DFT results

Ag1 Ba2 O4 Sc1 (#123) / r²SCAN+rVV10 / incompressibility 95 GPa
B2 Ni6 Si1 (#71) / PBEsol / volume per atom 9.3 Å³/atom